{"formula": "MnPS4", "sg": "No. 82", "xc": "r2SCAN meta-GGA", "volumetric mass density [g cm⁻³]": 2.59, "formation energy with respect to competing phases [meV/atom]": 100, "energy of cohesion [eV/atom]": 3.53}
{"formula": "YMn2O4", "sg": "No. 10", "xc": "r2SCAN+U", "volumetric mass density [g cm⁻³]": 4.87, "formation energy with respect to competing phases [meV/atom]": 29}